Computed values

- Tl₂CeI₆ in R3̄: r2SCAN+rVV10 energy of formation -1.04 eV per atom
- In₅S₇ in C2/m: r2SCAN meta-GGA energy of formation -0.67 eV per atom
- C₇H₁₄O₆ in C2: r2SCAN+rVV10 energy of formation -0.52 eV per atom
- Cs₂TiI₄F₂ in C2/m: r2SCAN+rVV10 energy of formation -2.02 eV per atom
- CsCuAlF6 in Pnma: r2SCAN+U energy of formation -3.10 eV per atom
- Rh2Pd5Pt5 in C2/m: r2SCAN meta-GGA energy of formation -0.01 eV per atom
- Li₃Mg₃In₂ in R3m: r2SCAN meta-GGA energy of formation -0.27 eV per atom
- CaNiPd2Ga4 in R-3m: r2SCAN meta-GGA energy of formation -0.55 eV per atom